Simulation summary

Crystal	Space group	System	Theory	Result
Sn₃S₂Se₄	P-3m1	+4.5% (0001) biaxial strain, out-of-plane dimension fixed	HSE06+D3	mean distance to the nearest neighbour 2.692 Å; shortest distance from S to its first shell of neighbours 2.643 Å; longest distance from S to its first shell of neighbours 2.643 Å
Zn₂SbN₃	Cmc2₁	in the Zn₂PN₃ lattice	r2SCAN	mean distance to the nearest neighbour 1.880 Å; mean distance from the Sb site to its 4 nearest neighbours 1.907 Å
Zr8Pd	I4/mmm	on the lattice of Ta8Pd	PBEsol	mean distance to the nearest neighbour 2.800 Å; mean distance from the Zr site to its first shell of neighbours 2.948 Å
SrSn₃Se₄	Cmmm	in the CaSn₃Se₄ lattice	r2SCAN	mean distance to the nearest neighbour 2.996 Å; mean distance from the Sr site to its 6 nearest neighbours 3.036 Å
rock-salt VC	Fm-3m	+1.12% shear strain between [110] and [001]	PBEsol	mean distance to the nearest neighbour 2.058 Å; shortest distance from V to its first shell of neighbours 2.058 Å; longest distance from V to its first shell of neighbours 2.058 Å
chalcopyrite CdGeAs₂	-	+1.2% shear deformation between [001] and [110]	r2SCAN	mean distance to the nearest neighbour 2.493 Å; shortest distance from Ge to its first shell of neighbours 2.440 Å; longest distance from Ge to its first shell of neighbours 2.452 Å
Sc₂O₃	P6₃/mmc	in the In₂O₃ lattice	HSE06	mean distance to the nearest neighbour 2.121 Å; mean distance from the Sc site to its first shell of neighbours 2.171 Å
BaCoSiO6	P312	on the lattice of BaIrSiO6	r2SCAN	mean distance to the nearest neighbour 1.911 Å; mean distance from the Co site to its 6 nearest neighbours 1.862 Å